1. (001)-oriented monoclinic HfO2 after surface hydroxylation (7.6 × 10¹⁴ OH/cm² in bridging sites), adsorbed product of the step O-H* + ZnEt2 → O-ZnEt* + C2H6, areal coverage of 0.95 per square nanometer: r²SCAN on r²SCAN+rVV10 geometries (remark: the product may have lower forms) adsorbate-induced vacuum level shift relative to the adsorbate-free surface 0.05 eV